DFT results

compound	space group	system	theory	remark	result
BaPbVO4	No. 63	-	HSE06 hybrid DFT	doubtful: it includes the strain energy of another functional's geometry	formation energy -2.20 eV per atom
ScCuOS	P4/nmm	(100) surface, 14.4 Å film	DFT-LDA	doubtful: the cells may differ in a second way, such as a distortion that only some of them made, so their differences needn't come from the stated change	ionization potential 4.51 eV
ordered Mg0.5Hg0.5Se	No. 31	point defect V_Mg^{0}, 32-atom cell, from the pure elements	HSE06 hybrid DFT	doubtful: it includes the strain energy of another functional's geometry	formation energy 5.69 eV
RbVCl6	C2/m	(010) surface, 6.9 Å film	HSE06 hybrid DFT	-	ionization potential 8.02 eV
Pt5NiP	No. 123	point defect Zn_Ni, 1 in 4	DFT-LDA	doubtful: the cells may be in different spin or electronic states, so their differences needn't come from the stated change	net spin moment of the cell 0.002 μB
BaPdCuGa (11-20) surface	No. 160	6.6 Å film	r2SCAN meta-GGA	-	density of states within about 0.2 eV of the Fermi level 0.504 states/eV per atom
Al2GeSe (110) surface	No. 122	10.1 Å film	r2SCAN meta-GGA	-	electron affinity 4.42 eV
Y2PtPd3In2	No. 156	point defect Ge_In (next to 6 Pd), 1 in 8	N12	doubtful: it includes the strain energy of another functional's geometry	substitution energy -0.12 eV